Calculated properties

With PBEsol, we obtain for Cu2SSe [P3m1] a density of states within about 0.4 eV of the Fermi level of 0.303 states/eV per atom.
Calculations on TiTaWAl9 [Fmm2] with revTPSS yield a density of states within about 0.4 eV of the Fermi level of 0.239 states/eV per atom.
With LDA, we obtain for Cr5Te8 [C2/m] (biaxial ε_∥ = +2%, (001) plane) (remark: doubtful) a density of states within about 0.4 eV of the Fermi level of 0.492 states/eV per atom.
Calculations on Ti4TaNb2Al9 [Pmmm] (biaxial ε_∥ = +3%, (010) plane) with LDA yield a density of states within about 0.4 eV of the Fermi level of 0.652 states/eV per atom, an energy relative to the unstrained cell of 23.29 meV/atom and a mean in-plane stress, positive in tension of 7.805 GPa.
Calculations on CuInIr4O8 [F-43m] (+1.2% uniaxial deformation along [110]) with LDA yield a density of states within about 0.4 eV of the Fermi level of 0.336 states/eV per atom.
Calculations on PbSi2 [P3m1] (in the SnSi2 lattice) with PBEsol yield a density of states within about 0.4 eV of the Fermi level of 0.172 states/eV per atom.
Calculations on Hf3Al3C5 [P6_3/mmc] (biaxial ε_∥ = +2%, (0001) plane) with PBEsol yield a density of states within about 0.4 eV of the Fermi level of 0.088 states/eV per atom, an energy relative to the unstrained cell of 14.49 meV/atom and a mean in-plane stress, positive in tension of 9.555 GPa.
Calculations on PbTiCl6 [Pmma] with rVV10 yield a density of states within about 0.4 eV of the Fermi level of 0.644 states/eV per atom, a spin polarisation near the Fermi level of 15.37 % and a largest spin moment on one atom of 0.156 μB.